Calculated properties

compound & symmetry & theory & elastic shear modulus [GPa] & Young's modulus E [GPa] \\
\hline
orthorhombic Ca$_{2}$PbSnTeSe$_{3}$ & No. 47 & r²SCAN+rVV10 & 30 & 75 \\
cubic Cu$_{8}$Si & No. 225 & DFT-r2SCAN & 56 & 150 \\